Calculated properties

[PET-OMat, by classical dynamics] Na2Mn(SO4)F2 (C2/c), element: Na, temperature: 600, vacancies: 2: log₁₀ of the MD-simulated 600 K Na ionic conductivity σ (Na vacancy fraction 2%, universal MLIP, may be an upper limit) = -0.77 S/cm, Na diffusion activation energy E_a (2% of Na sites vacant, MD with a universal MLIP) = 0.24 eV